harmonic transition-state theory on r²SCAN+rVV10//rev-vdW-DF2 run on H atom transfer from adsorbed AlH₃I to the Al-terminated Al₃Ti(110) surface, leaving AlH₂I* (remark: the same calculation in rev-vdW-DF2 missed its lab check on barriers) finished: log10 of the rate constant of the forward reaction in s⁻¹ at 200 °C = 12.3, log10 of the rate constant of the forward reaction in s⁻¹ at 300 °C = 12.6, log10 of the rate constant of the forward reaction in s⁻¹ at 400 °C = 12.7, log10 of the reverse rate constant in s⁻¹ at 300 °C, per site at unit coverages = 11.8
DD-RSH-CAM run on alpha-SnO [P4/nmm], Si on O's site finished: closest silicon–oxygen distance, charge state 0 = 1.74 Å, displacement of Si from the lattice site in charge state 0 = 0.85 Å, closest silicon–tin distance, charge state -2 = 2.55 Å, displacement of Si from the lattice site in charge state -2 = 0.06 Å
rev-vdW-DF2 run on O*-assisted conversion of Cu(acac)2* to Cu(CH₃C(O)CHC(CH₂)O)(acac)* + OH* on Cu(111), acac: acetylacetonate (remark: this method missed its lab check; the barrier may be too low, as DFT didn't follow the whole path; a lower minimum lies just before the saddle) finished: reaction barrier referenced to the separately adsorbed reactants = 0.40 eV
harmonic transition-state theory on r²SCAN+rVV10//rev-vdW-DF2 run on CH₃C(C)CH₂(ads) → CH₃C(C)CH(ads) + H(ads) on the Ni(111) surface (remark: the same calculation in rev-vdW-DF2 missed its lab check on barriers) finished: log10 of the rate constant of the forward reaction in s⁻¹ at 200 °C = 8.3, log10 of the rate constant of the forward reaction in s⁻¹ at 300 °C = 9.2, log10 of the rate constant of the forward reaction in s⁻¹ at 400 °C = 9.8, log10 of the reverse rate constant in s⁻¹ at 300 °C, per site at unit coverages = 8.3
r²SCAN run on amorphous phase of In-Ga-Zn-O with 2:2:1 cation stoichiometry, O atom (bonded to 1 In, 2 Ga and 1 Zn; to 2 In and 2 Ga without the defect; 3.26 Å from the defect) at interstitial H (charge -1; as a hydroxyl; nearest metals Zn at 2.5 Å, In at 2.6 Å, In at 2.6 Å, Zn at 2.9 Å and Ga at 3.0 Å) (remark: such values missed their lab check; a learned potential made the glass; metals trap two of the electrons, and in HSE06 such forms are almost never as stable as charge +1; includes a lasting rearrangement of the glass) finished: ¹⁷O NMR quadrupolar coupling parameter C_Q = -2.99 MHz, quadrupolar asymmetry parameter η_Q = 0.75
r²SCAN+rVV10//rev-vdW-DF2 run on loss of one H atom from adsorbed NH₃ to the Rh(111) surface, leaving NH₂* and H*, at a chlorine precoverage of 4.0 atoms per nm², 1.01 nm² of surface per periodic cell (remark: not checked against measurements; the slab's lower magnetic state isn't used) finished: ΔE_r (each adsorbed species calculated separately) = 0.45 eV
r²SCAN run on titanium at the Σ7 (213̄0)[0001] symmetric tilt grain boundary in hcp ruthenium, substitutional at a Ru site 2.3 Å from the GB plane, one solute per 0.61 nm² (remark: this method missed its lab check) finished: solute segregation energy, referenced to a substitutional site in bulk Ru (negative values favour segregation) = -0.36 eV
RPBE run on Σ83 (735)[11-2] symmetric tilt grain boundary in fluorite NiSi2 (remark: not checked against measurements) finished: ideal work of separation = 1.32 J m-2
scalar-relativistic r²SCAN run on neutral Ir atom interacting with a neutral Tl atom in vacuum, lowest state found, E_int/V_nn, with V_nn the nuclear repulsion energy (remark: not checked against measurements) finished: screening function of the repulsive pair potential at 1 Å = 0.00402, screening function of the repulsive pair potential at 1.1 Å = 0.00283
DFT-LDA run on In-doped wurtzite AlN with In on 8.33% of cation sites, single-domain (0001) epitaxial film, -1% biaxial strain, alloy modeled by one Al₄₄In₄N₄₈ SQS (remark: not checked against measurements) finished: piezoelectric coefficient e33 = 1.37 C m⁻², piezoelectric coefficient e31 = -0.71 C m⁻², piezoelectric coefficient e15 = -0.45 C m⁻², thin-film piezoelectric stress constant e31,f (clamped) = -1.11 C m⁻²
CCSD(T)//ωB97X-D3(BJ) run on gas-phase EI fragmentation pathway Nb(NH₂)₃ + e⁻ → [Nb(NH₂)₂]⁺ + NH₂ + 2e⁻ (remark: not checked against measurements) finished: thermodynamic threshold energy at 0 K = 10.30 eV
r²SCAN run on a-InGaZnO₄ model prepared by cooling at 270 K/ps, Ga atom (bonded to 4 O; 2.95 Å from the defect) at interstitial H (charge -1; as a hydroxyl; nearest metals Zn at 2.5 Å, In at 2.7 Å, Ga at 2.9 Å, In at 3.0 Å and In at 3.0 Å) (remark: such values missed their lab check; a learned potential made the glass; it may ionize in a larger cell; metals trap two of the electrons, and in HSE06 such forms are almost never as stable as charge +1) finished: ⁷¹Ga C_Q = 18.4 MHz, quadrupolar asymmetry parameter η_Q = 0.42